At the DFT (PBE) level, tetragonal Ba2ZrTiO6 [P4/mmm] shows a cell length a of 4.153 Å, a c of 8.235 Å, a D_calc of 5.960 g/cm3, an average distance from each atom to its closest neighbor of 2.200 Å, a shortest Ba–X distance (X in the first shell) of 2.863 Å and a longest Ba bond length in the first coordination shell of 2.986 Å. At the DFT (LDA) level, Mg3ZnO4 [Pm-3m] (at 20 GPa) shows a mean atomic volume of 8.3 Å^3/atom.